First-principles data

With r²SCAN, we obtain for a random alloy of VNbO5 [C2/c] an energy of formation of -2.64 eV per atom.
Calculations on tetragonal Zr<sub>4</sub>RhIr (110) [I422, no. 97] (outermost layer 2 Zr, subsurface Zr and, on the other side, outermost layer Zr, subsurface RhIr) with r²SCAN yield a mean surface energy of 1.88 J/m² and a mean tensile surface stress averaged over directions of 1.2 N/m.
Calculations on a random alloy of Cr2Ga0.5Al0.5C [P63/mmc] with r²SCAN yield a mean nearest neighbour distances (Cr–Ga) of 2.71 Å, a mean nearest neighbour distances (Cr–Al) of 2.71 Å, a mean nearest neighbour distances (Ga–Ga) of 2.97 Å, a mean nearest neighbour distances (Ga–Al) of 2.94 Å and a mean nearest neighbour distances (Al–Al) of 2.93 Å.
With r²SCAN with HSE06 band edges, we obtain for a N-for-O substitution in tetragonal PdB<sub>2</sub>O<sub>4</sub> [I-42d, no. 122] (Wyckoff position 16e at (0.07, 0.66, 0.25)) a unpaired electrons (charge +1) of 0.00, a unpaired electrons (charge 0) of 1 and a unpaired electrons (charge -1) of 0.00.